Q: What does r2SCAN+rVV10 give for O20P4V3W (space group P2, no. 3) (remark: the magnetic order is undecided)?
A: The maximum local magnetic moment is 0.33 Bohr magnetons, the μ_0M_s is 0.04 T, the absolute value of the spin polarization at EF is 100 % and the energy of the lowest non-ferromagnetic order relative to the ferromagnetic state is 1 meV per magnetic atom.